compound, space group, case, functional, result
CrMnTe2, P-3m1, "(11-20) face, t_film = 8.2 Å", DFT (PBEsol), net moment 1.86 μB per atom
nickeline (nickel arsenide), -, "neutral vacant Ni site (Vac_{Ni}), in the nickel-rich limit, using a cell of 32 atoms", MACE-MPA-0 (machine-learned potential), defect formation energy 0.78 eV